At the HSE level, a complex of interstitial H and a S-on-O substitution in monoclinic HfO2 (3-fold Hf-coordinated O site, mean distance 2.08 Å, total magnetic moment 1 μB for q = 0 and 0 μB for q = -1) (remark: one charge is never the lowest (negative U); the host also self-traps holes; such energies were too low in their lab check) shows a vertical emission energy if radiative (hole capture at charge -1) of 1.28 eV and a vertical photoionization energy (hole release from charge 0) of 4.71 eV.
According to DD-r2SCAN, a complex of interstitial H and a C-on-O substitution in ordered Hf0.5Zr0.5O2 in Pc, no. 7 (O site, CN = 1 Hf + 2 Zr, ⟨d⟩ = 2.11 Å, M = 0 μB (q = +3) and 1 μB (q = +2), metastable geometry for q = +2) (remark: it has rearranged away from the named sites; one charge is never the lowest (negative U); such values missed their lab check) has a vertical emission energy if radiative (electron capture at charge +3) of 0.52 eV and a vertical photoionization energy (electron release from charge +2) of 5.69 eV.
At the DD-r2SCAN level, a complex of interstitial H and a Li-on-Ga substitution in β-Ga2O3 (4-fold O-coordinated Ga site, mean distance 1.84 Å, total magnetic moment 2 μB for q = +1 and 1 μB for q = 0) (remark: such values missed their lab check) shows a vertical emission energy if radiative (electron capture at charge +1) of 2.25 eV and a vertical photoionization energy (electron release from charge 0) of 5.00 eV.
According to r²SCAN, a vacancy of C next to interstitial H in 4H-SiC in P63mc (on the hexagonal site of C, net spin 1 μB at charge +2 and 0 μB at charge +1, in a metastable form at charge +1) (remark: one charge is never the lowest (negative U); such energies were too low in their lab check) has a vertical emission energy if radiative (electron capture at charge +2) of 1.52 eV and a vertical photoionization energy (hole release from charge +2) of 1.08 eV.